Computed values

r²SCAN on HSE06 geometries gives a vacancy of Ga in InGaZnO4 in P2/m (Ga and Zn ordered in rows, charge -2, spin 1/2, about Cs symmetry, nucleus: O with 2 Zn at 1.97 Å and 1 Ga at 2.15 Å, with the most spin) (remark: this charge is never the stable one; a lower, rearranged state exists; the state is in doubt; in a test radical the isotropic part was over 25% off the all-electron value) a ¹⁷O Fermi contact term of -93.3 MHz and a uniaxial hyperfine constant b of the oxygen-17 nucleus (A∥ = a + 2b) of -113 MHz. harmonic transition-state theory on RPBE//rev-vdW-DF2 predicts that the reaction CH3C(CH2)CHC(CH3)CH2O* + O* → CH3C(CH)CHC(CH3)CH2O* + OH* on the Ru(0001) surface has a log10(kf/s⁻¹) at 200 °C, per site at unit coverages of -0.1, a log10(kf/s⁻¹) at 300 °C, per site at unit coverages of 2.3, a log10(kf/s⁻¹) at 400 °C, per site at unit coverages of 4.0 and a log10 of the reverse rate constant in s⁻¹ at 300 °C, per site at unit coverages of 2.8. r2SCAN predicts that substitutional Sn on Cu sites at the (101)[010] symmetric tilt grain boundary of θ-phase CuAl2 (one segregated atom for every 0.92 nm² of boundary) (remark: not checked against measurements; a lower structure of the clean boundary exists) has an E_seg at the most stable segregation site, relative to a substitutional site in bulk CuAl2 (negative if bound) of -0.45 eV. ωB97X-D3(BJ) gives the vapor-phase conversion of CoCl2 and SiH3 into CoCl and SiH3Cl by an abstraction mechanism a r(Co–Cl) of the reacting bond in the first reactant of 2.09 angstrom, a Co–Cl Mayer bond order in the first reactant (reacting bond) of 1.13 and a first reactant's Hirshfeld charge on cobalt of 0.44 e. r²SCAN ΔSCF gives an O atom (neighbours Zn at 1.94 Å (which has 4 O), In at 2.10 Å (5 O), In at 2.16 Å (5 O), Zn at 2.21 Å (4 O); 2.56 Å from the defect) at interstitial H (charge -1; as H on metal; nearest metals Zn at 1.6 Å, In at 2.1 Å, Zn at 2.6 Å, Zn at 3.2 Å and Zn at 3.2 Å) in amorphous In-Zn oxide (In:Zn = 1:5) (remark: not checked against measurements; a learned potential made the glass; usually not the lowest form at this charge; without the cell's charged background, about 0.2 eV higher per unit of positive charge) a ΔBE(O 1s) relative to the O mean in the defect-free film of 0.10 eV. r2SCAN gives cubic Pt in #225 (under (111)[11-2] shear, all other stress components relaxed) (remark: this method missed its lab check; a lower, probably false magnetic state was set aside; so low a stress is rough, and there may be a later peak; run without spin, though a magnetic state lies lower at the highest stress; sensitive to the electronic smearing) a τ_ideal (true shear stress, first peak) of 1.07 GPa and a ratio of ideal shear strength to shear modulus of 0.024. r²SCAN+rVV10//rev-vdW-DF2 gives scission of surface-bound MoO2(CH3)I into surface-bound MoO2I and CH3 on Mo(110) (remark: this method puts whole depositions too far uphill; a bond is so stretched that an adsorbate may be little more than its pieces) a ΔrE for separately adsorbed species of -0.60 eV. HSE06 (partly with r²SCAN force constants) + T-matrix predicts that a boron substitutional on magnesium in rock-salt MgO (charge state -1, B relaxed off-center) (remark: not checked against measurements; the defect's scattering is probably a little low; a weak resonance can come from the cell's size) has a resonance frequency for phonon scattering of 4.7 THz.